First-principles data

- wurtzite AlN (P63mc), pair made of substitutional Zr on the Al site and H in an interstitial position, charge +1, spin 1/2, about Cs symmetry, nucleus: Al with 4 N at 1.88 to 1.90 Å, 3.63 Å from the atom with the most spin: HSE06 (remark: this charge is never the stable one; the sign means little, as η is near 1) quadrupole coupling eQVzz/h of ²⁷Al -1.69 MHz, field-gradient asymmetry η 0.99
- α-Al2O3 (R-3c), pair made of substitutional Ga on the Al site and H in an interstitial position, charge 0, spin 1/2, about C3 symmetry, nucleus: Al with 6 O at 1.85 to 1.98 Å, 3.67 Å from the atom with the most spin, mean of 3 alike, the lower in isotropic coupling's size of 2 such: r2SCAN on HSE06 geometries (remark: this charge is never the stable one) quadrupole coupling eQVzz/h of ²⁷Al 2.07 MHz, net spin on the atom (in its Voronoi cell) 0.001 electrons